Gd2CuGa3 [P3m1, No. 156] | r²SCAN | formation energy -0.63 eV per atom
CsBaVSe4 [P2_1/m, No. 11] | HSE | calculated least direct gap 2.03 eV | calculated band gap with spin-orbit coupling 1.89 eV
Ba3Ag3In [Cmcm, No. 63] | r²SCAN | volume 33.0 Å³ per atom
BaAg2RuBr8 [P-1, No. 2] | r²SCAN+rVV10 | formation energy -0.89 eV per atom
Ag8TiS6 [Pna21] | r²SCAN | energy above hull 4 meV/atom | cohesive energy 3.42 eV/atom | density 6.06 g/cm³
ZnCoTi(PO4)3 [R3c, No. 161] | r²SCAN+U | electrons per atom (filled shells, Zn 3d) 10 | band centre from the valence band top (filled shells, Zn 3d) -4.39 eV | electrons per atom (filled shells, Co 3d) 6.7 | band centre from the valence band top (filled shells, Co 3d) -4.62 eV | electrons per atom (filled shells, Ti 3d) 1.9 | band centre from the valence band top (filled shells, Ti 3d) -4.13 eV
Al2Te2O7 [C2/c, No. 15] | r²SCAN | field gradient Vzz (Al) 1.36 ×10²¹ V/m² | field gradient's asymmetry (Al) 0.83 | quadrupole coupling size (Al) 4.83 MHz | highest NQR line (Al) 1.31 MHz | field gradient Vzz (Te) -44.5 ×10²¹ V/m² | field gradient's asymmetry (Te) 0.15
Ca2Ni2O5 [Pbam] | r²SCAN+U | states at the Fermi level 0.25 per eV per atom
WRu7 [P-6m2, No. 187] | r²SCAN | mean Bader charge (W) 0.89 e | mean Bader charge (Ru) -0.13 e
KYZnTe3 [Cmcm] | HSE | calculated band gap 2.07 eV
NaNpTaO6 [P-31c] | r²SCAN+U | sizes of spin moments (with spin-orbit coupling, Np) 0.96 μB | net spin moment (with spin-orbit coupling) 0.93 μB per formula unit
Ca2Rh3 [Immm, No. 71] | r²SCAN | magnetic moment 0.00 μB per atom
Na3Pt4Ge4 [I-43m, No. 217] | r²SCAN | mean Bader basin volume (Na) 9.9 Å³ | mean Bader basin volume (Pt) 27.4 Å³ | mean Bader basin volume (Ge) 20.7 Å³
Na5FeO4 [Pbca, No. 61] | r²SCAN+U | electrons per atom (filled shells, Fe 3d) 5.8 | band centre from the valence band top (filled shells, Fe 3d) -4.65 eV | electrons per atom (filled shells, O 2p) 5.3 | band centre from the valence band top (filled shells, O 2p) -1.68 eV
ScAuGe [F-43m] | r²SCAN | gap slope with pressure 8.0 meV/GPa | calculated gap slope with log volume -0.86 eV | calculated least direct gap slope with log volume -8.22 eV | hydrostatic bulk modulus 108 GPa
TlBiCuCl6 [C2, No. 5] | r²SCAN+rVV10 | energy above hull 54 meV/atom | cohesive energy 2.93 eV/atom | density 4.35 g/cm³ | formation energy with spin-orbit coupling -0.986 eV/atom
Mg5Au2In4 [Pbam, No. 55] | r²SCAN | states at the Fermi level per eV per atom of its element (Au 5d) 0.049 | states at the Fermi level per eV per atom of its element (In 5s) 0.10 | states at the Fermi level per eV per atom of its element (In 5p) 0.48
TlCaMnCl5 [C2/c, No. 15] | r²SCAN+U+rVV10 | hole mass (at 10° from the normal to the bc plane) 2.5 m_e | hole mass (along b) 14 m_e | hole mass (at 10° from c) 19 m_e
KAgZrTeSeS [P21/m] | r²SCAN+rVV10 | nearest neighbours (Zr–S) 2.61 Å | nearest neighbours (Zr–Se) 2.66 Å | nearest neighbours (Ag–Se) 2.69 Å | nearest neighbours (Ag–Te) 2.71 Å | nearest neighbours (K–S) 3.31 Å
Cs4NdPm3Se8 [R-3m] | r²SCAN+rVV10 | electron mass (in the ab plane) 0.45 m_e | electron mass (along c) 0.61 m_e
orthorhombic calcium titanium trioxide | r²SCAN shifted to the HSE06 gap | onset of direct absorption at 1 per μm 3.97 eV | calculated onset above band gap 0.05 eV | onset of direct absorption at 10 per μm 4.21 eV | direct absorption at 589 nm 0.00 per μm | efficiency of an ideal solar cell 0.5 μm thick by direct absorption 0.0 %
Tl8SI3Cl3 [R-3m, No. 166] | r²SCAN+rVV10 | volume 38.4 Å³ per atom
CsK2HgCl5 [Immm] | r²SCAN+rVV10 | formation energy -1.82 eV per atom
Sc4MnAl3 [Pmmm, No. 47] | r²SCAN | volume 19.3 Å³ per atom